Calculated properties

Q: What does RPBE give for fcc titanium (remark: doubtful: it includes the strain energy of another functional's geometry)?
A: The total energy relative to the hexagonal close-packed (A3) phase is 60.00 meV/atom.

Q: What does DFT (PBEsol) give for Pt [Im-3m] (remark: doubtful: it includes the strain energy of another functional's geometry)?
A: The total energy relative to the hexagonal close-packed (A3) phase is 46.16 meV/atom.

Q: What does LDA (VWN) give for Hf (hafnium) [P6/mmm, hexagonal] (remark: doubtful: it includes the strain energy of another functional's geometry)?
A: The total energy relative to the hexagonal close-packed (A3) phase is 24.80 meV/atom.